DFT results

indium aluminum oxide InAlO₃ [Cm, monoclinic] | r2SCAN meta-GGA | ΔHf: -2.40 eV atom⁻¹
nickel telluride Ni₃Te₂ [P2₁/m, monoclinic] | DFT (PBE) (remark: doubtful: it includes the strain energy of another functional's geometry) | ΔHf: 0.01 eV atom⁻¹
rubidium nickel iron arsenide RbNiFeAs₂ [I4̄m2, tetragonal] | DFT-LDA (remark: doubtful: it includes the strain energy of another functional's geometry) | ΔHf: -0.32 eV atom⁻¹
gallium aluminum arsenide GaAl₂As₃ [Imm2, orthorhombic] | DFT (PBE) (remark: doubtful: it includes the strain energy of another functional's geometry) | ΔHf: -0.44 eV atom⁻¹
Co₉Ag₂Cu intermetallic [Pm, monoclinic] | DFT (PBE) (remark: doubtful: it includes the strain energy of another functional's geometry) | ΔHf: 0.22 eV atom⁻¹
Mg₂SiGeN₄ [Pc, monoclinic] | PET-OMat-S (machine-learned potential) | ΔHf: -0.93 eV atom⁻¹
InTe (indium(II) telluride) [P6₃/mmc, hexagonal] | r2SCAN meta-GGA (remark: doubtful: it includes the strain energy of another functional's geometry) | ΔHf: -0.48 eV atom⁻¹ [lab value: InTe (I4/mcm): formation enthalpy -17.2 kcal/mol, or -0.373 eV/atom (298 K)]
SnBiSbTe4 [R3m] | r2SCAN+rVV10 (remark: doubtful: it includes the strain energy of another functional's geometry) | ΔHf: -0.22 eV atom⁻¹
Cu₂Al₃ intermetallic [C2/m, monoclinic] | PBE+D3(BJ) (remark: doubtful: it includes the strain energy of another functional's geometry) | ΔHf: -0.11 eV atom⁻¹
WReS₂Te₂ [Pm, monoclinic], free-standing 2D crystal, 1 layer | DFT-LDA (remark: doubtful: it includes the strain energy of another functional's geometry) | ΔHf: -0.32 eV atom⁻¹
NaSr2LaTi4O12 [P-42m] | DFT (PBE) | ΔHf: -3.10 eV atom⁻¹
lanthanum hafnium titanium oxide La₂HfTiO₇ [Imma, orthorhombic] | DFT (PBE) | ΔHf: -3.43 eV atom⁻¹
ordered HfSe₁.₅S₀.₅ [Cm, monoclinic], free-standing 2D crystal, 1 layer | PET-OMat-S+D3(BJ) (machine-learned potential) | ΔHf: -1.33 eV atom⁻¹
yttrium scandium nitride YSc₅N₆ [C2/m, monoclinic] | PW91 (remark: doubtful: it includes the strain energy of another functional's geometry) | ΔHf: -1.89 eV atom⁻¹
Ti₄Ni₄Si₃Ge [Pm, monoclinic] | DFT-LDA | ΔHf: -0.86 eV atom⁻¹
strontium hafnium titanium oxide Sr₂HfTiO₆ [I4/m, tetragonal] | WC (remark: doubtful: it includes the strain energy of another functional's geometry) | ΔHf: -3.32 eV atom⁻¹
TaVP2 [Imm2] | rVV10 (remark: doubtful: it includes the strain energy of another functional's geometry) | ΔHf: -0.73 eV atom⁻¹
MgTa2O6 [P42/mnm] | DFT (PBE) (remark: doubtful: it includes the strain energy of another functional's geometry) | ΔHf: -2.90 eV atom⁻¹
Ti₇CN₆ [R3̄m, rhombohedral] | MACE-MPA-0 (machine-learned potential) | ΔHf: -1.66 eV atom⁻¹
scandium indium aluminum nitride Sc₂InAlN₄ [C2/m, monoclinic] | DFT (PBEsol) (remark: doubtful: it includes the strain energy of another functional's geometry) | ΔHf: -1.45 eV atom⁻¹
HfZrGe₂O₈ [I4̄m2, tetragonal] | SevenNet-l3i5 (machine-learned potential) | ΔHf: -2.55 eV atom⁻¹
ZrBrCl [P4/nmm, tetragonal] | PW91 (remark: doubtful: it includes the strain energy of another functional's geometry) | ΔHf: -0.90 eV atom⁻¹
palladium nickel germanide PdNiGe [Pmn2₁, orthorhombic] | DFT (PBE) (remark: doubtful: it includes the strain energy of another functional's geometry) | ΔHf: -0.26 eV atom⁻¹
indium gallium aluminum antimonide In₂GaAl₃Sb₆ [Cm, monoclinic] | PET-MAD-S 1.6 (machine-learned potential) | ΔHf: -0.24 eV atom⁻¹